Calculations on hexagonal Ge2Ir3SiTa3 (space group No. 189) with r²SCAN yield an E_form of -0.5 eV per atom.
Calculations on rhombohedral caesium hexachlorotantalate (CsTaCl6) (space group No. 148) with GGA-PBEsol yield an E_form of -1.6 eV per atom. As measured, CsTaCl6 (phase not stated) has a formation enthalpy of -1410 kJ/mol (single crystal, 298 K).
With r2SCAN+D3(BJ), we obtain for trigonal Se3SnTe3Ti2 (space group No. 156) (remark: doubtful: it includes the strain energy of another functional's geometry) an E_form of -0.8 eV per atom.
With HSE, we obtain for trigonal InSb4Se7 (space group No. 164) (remark: doubtful: it includes the strain energy of another functional's geometry) an E_form of -0.3 eV per atom.
With r²SCAN, we obtain for trigonal CInNbTi (space group No. 164) an E_form of -0.7 eV per atom.
With GGA-PBEsol, we obtain for trigonal CoGeNi3Pb (space group No. 156) an E_form of 0.0 eV per atom.
Calculations on monoclinic MoTa2W5 (space group No. 6) with MS-PBEl (remark: doubtful: it includes the strain energy of another functional's geometry) yield an E_form of -0.1 eV per atom.
With PBEsol+SOC, we obtain for orthorhombic Al5GeRu4 (space group No. 65) (remark: doubtful: it includes the strain energy of another functional's geometry) an E_form of -0.6 eV per atom.
With r²SCAN, we obtain for trigonal CoFe8Ni (space group No. 156) an E_form of 0.1 eV per atom.
Calculations on triclinic Bi9S2Se4 (space group No. 2) with PET-OMAD-S (machine-learned potential) yield an E_form of -0.2 eV per atom.
With r2SCAN-L, we obtain for orthorhombic Au5In2Ni (space group No. 25) (remark: doubtful: it includes the strain energy of another functional's geometry) an E_form of -0.1 eV per atom.
With r2SCAN+rVV10, we obtain for Co3Pt4Cu (space group P4/mmm) an E_form of -0.2 eV per atom.
Calculations on trigonal Pt5S8Se2 (space group No. 164) with DFT-LDA (remark: doubtful: it includes the strain energy of another functional's geometry) yield an E_form of -0.5 eV per atom.
With HSE, we obtain for tetragonal Ni3Sb4Sr2Zr (space group No. 115) an E_form of -0.7 eV per atom.
Calculations on PbTa2O6 (space group Pmma) with r²SCAN yield an E_form of -2.8 eV per atom.
Calculations on monoclinic Co4Ge4V3Zr (space group No. 6) with N12 yield an E_form of -0.6 eV per atom.
Calculations on rhombohedral Al2C3Hf5 (space group No. 166) with r²SCAN yield an E_form of -0.9 eV per atom.
Calculations on trigonal Al9In3N2 (space group No. 164) with HSE yield an E_form of 0.0 eV per atom.
Calculations on tetragonal FeGeOS (space group No. 129) with r²SCAN (remark: doubtful: it includes the strain energy of another functional's geometry) yield an E_form of -0.7 eV per atom.
With r²SCAN, we obtain for orthorhombic AsGa4Te3 (space group No. 65) an E_form of -0.2 eV per atom.
Calculations on CuFe2Se4 (space group C2/m) with MACE-MPA-0 (machine-learned potential) yield an E_form of -0.2 eV per atom.
With r2SCAN+rVV10, we obtain for monoclinic CrRhTa2V2 (space group No. 8) an E_form of -0.1 eV per atom.
With r²SCAN, we obtain for orthorhombic Cu2PbSeTe2 (space group No. 36) an E_form of -0.2 eV per atom.
With r2SCAN+rVV10, we obtain for tetragonal Ir2PdPt (space group No. 123) an E_form of 0.2 eV per atom.
Calculations on rhombohedral CuNiSiSr (space group No. 160) with SevenNet-l3i5 (machine-learned potential) yield an E_form of -0.4 eV per atom.
Calculations on rhombohedral Ga2In2NSb3 (space group No. 166) with HSE yield an E_form of 0.3 eV per atom.
With PET-MAD-S 1.6 (machine-learned potential), we obtain for tetragonal Cd5S2SeTe2 (space group No. 107) an E_form of -0.6 eV per atom.
Calculations on hexagonal AuInNiPd3 (space group No. 187) with DFT-LDA (remark: doubtful: it includes the strain energy of another functional's geometry) yield an E_form of -0.1 eV per atom.
Calculations on orthorhombic AuS4ScSn (space group No. 74) with PET-OMat-S (machine-learned potential) yield an E_form of -0.8 eV per atom.
Calculations on orthorhombic CdHfMgO4 (space group No. 74) with HSE (remark: doubtful: it includes the strain energy of another functional's geometry) yield an E_form of -2.7 eV per atom.
Calculations on tetragonal Fe2Nb3Ni (space group No. 139) with GGA-PBEsol yield an E_form of 0.0 eV per atom.
Calculations on orthorhombic GaMn4Si3Sr2 (space group No. 38) with r²SCAN (remark: doubtful: it includes the strain energy of another functional's geometry) yield an E_form of -0.3 eV per atom.